Calculated properties

Compound & Space group & Case & Method & Result \\
\hline
trigonal UBi$_{2}$O$_{6}$ (11$\bar{2}$0) surface & P$\bar{3}$m1 & 5.8 Å film & HSE06 & calculated VBM–CBM gap 3.6 eV \\
monoclinic Te$_{4}$Bi$_{3}$AsCl$_{4}$ & Cm & - & PET-MAD-S 1.6+D3(BJ) (machine-learned potential) & Hill shear modulus 12.54 GPa; modulus of elasticity (Hill average) 31.47 GPa; largest normal-mode wavenumber at the simulation cell's Brillouin-zone center 224.9 cm-1; excess enthalpy over a mechanical mixture of P63mc TeAsCl and P63mc TeBiCl 1.356 meV/atom; Voigt-Reuss-Hill Poisson ratio ν$_{VRH}$ 0.255 \\
hexagonal Sc$_{3}$RuGa$_{2}$Al$_{3}$ & P$\bar{6}$2m & - & r²SCAN & ΔH$_{f}$ -0.7 eV per atom \\
hexagonal GeSb$_{4}$Te$_{7}$ & - & - & HISS+SOC & calculated energy separation between the highest filled and lowest empty states 0.018 eV \\